Computed values

formula	space group	system	functional	remark	result	observed
Ag₃₅La (102) surface	P4/mmm	-	r2SCAN meta-GGA	-	surface formation energy 1.0 J/m2	-
GeO₃₂TiW₇Y₇	P1	-	HSE06 hybrid DFT	the magnetic order is undecided	net magnetization 0.0 Bohr magnetons per atom	-
AlBa₂O₆Pa	Fm3̄m	N substitutional on O	r2SCAN meta-GGA	-	RT width of the acceptor PL band 0.62 eV; defect Huang-Rhys factor S 16.3	-
Al₄CuTi₅	P4/m	-	r2SCAN meta-GGA	-	average volume per atom 16 A^3/atom	-
PbMg16Hf15N32	P-4m2	-	r2SCAN meta-GGA	-	average volume per atom 11 A^3/atom	-
CaHo4N4	P2/m	-	r2SCAN meta-GGA	4f moments left out; the magnetic order is undecided	net magnetization 0.1 Bohr magnetons per atom	-
SnZr₃ (111) surface	Pm3̄m	-	r2SCAN meta-GGA	-	surface formation energy 1.4 J/m2	-
O₇PbV₂	C2	-	r²SCAN+U	-	computed bandgap 2.3 eV	-
Ta2SbSe2	P21/m	-	HSE06 hybrid DFT	-	computed bandgap 0.0 eV	-
Ca7Ga16CrSe16S16	P2	-	r²SCANh	-	E_form -1.2 eV/atom	-
Hg₃Ra₅Sb	Cmmm	-	r²SCAN+rVV10	-	average volume per atom 42 A^3/atom	-
Cu₅Sb₄Te₅ (100) surface	Imm2	-	r2SCAN meta-GGA	-	surface formation energy 0.3 J/m2	-
F₃NY₂	I4̄2d	-	r²SCAN0	-	computed bandgap 5.6 eV	-
AlCa₅SbSi	Ima2	-	r2SCAN meta-GGA	-	calculated density 2.68 g cm⁻³; energy above the lowest-energy combination of other phases 20 meV/atom; atomisation energy per atom 3.31 eV/atom; DOS at EF 0.32 per eV per atom	-
AlBaNaSe₄Zn	P4/nbm	-	r²SCAN+rVV10	-	E_form -1.4 eV/atom	-
Nd₇O₂₄Ru₈Th	Pm	-	r2SCAN meta-GGA	-	shear modulus G 60 GPa; elastic modulus 163 GPa	-
BrO₂Sn₂	I4/mmm	-	r²SCAN+rVV10	-	shear modulus G 28 GPa; elastic modulus 73 GPa	-
AuS₂Tl	Pmmm	-	HSE06 hybrid DFT	-	average volume per atom 26 A^3/atom	-
Zn2Ge3As2Te	P-4m2	-	r²SCAN+rVV10	-	bulk elastic modulus 66 GPa	-
Ca₁₅O₄₈Sn₁₇	R3	-	B3LYP	-	net magnetization 0.0 Bohr magnetons per atom	-
Bi₄O₉Sr₃	P3	-	r²SCAN+rVV10	-	calculated density 7.47 g cm⁻³; energy above the lowest-energy combination of other phases 134 meV/atom; atomisation energy per atom 4.50 eV/atom	-
BGa₃O₆	Pnma	-	r2SCAN meta-GGA	-	shear modulus G 96 GPa; elastic modulus 251 GPa	-
Be₆CdH₁₂	R3̄	-	r²SCAN+rVV10	-	calculated density 1.60 g cm⁻³; atomisation energy per atom 2.78 eV/atom	-
Br₅CPr₃	C2/m	-	r²SCAN+rVV10	4f moments left out	net magnetization 0.0 Bohr magnetons per atom	-
LaNi2As2	P4/nmm	(112) surface	RPBE	on (112), C next to Ni, O to La and Ni	RPBE dissociative adsorption energy of CO₂ (adjacent fragments) -0.76 eV	-
BiCCaFO₄	C2/m	-	HSE06 hybrid DFT	-	computed direct gap Eg^dir 4.40 eV	-
Ag₂HgS₄Sn	I4̄	-	HSE06 hybrid DFT	-	computed direct gap Eg^dir 1.09 eV; computed band gap in the presence of spin-orbit coupling 1.08 eV	Ag2HgS4Sn (wurtzite-stannite, Pmn21): band gap = 1.32 eV
InNb₁₀O₄₀ReSr₈Tl₄	P4/m	-	r2SCAN meta-GGA	-	E_form -2.8 eV/atom	-
CuN₂O₆ (112̄0) surface	R3̄	-	r²SCAN+U+rVV10	may be polar	surface formation energy 0.4 J/m2	-
NiSi₃	P2₁/m	-	r²SCAN+rVV10	-	net magnetization 0.0 Bohr magnetons per atom	-
N₅Re₄V₃	P6̄m2	rich: Re	r2SCAN meta-GGA	-	surface energy γ of the lowest-energy face in its most stable termination at the rhenium-rich limit 1.27 J/m2; Re-rich-limit work function ϕ of the energetically favoured termination of the easiest-to-form face 5.87 eV	-
CoPt (0001) surface	P6₃/mmc	-	r2SCAN meta-GGA	-	work function 5.0 eV	-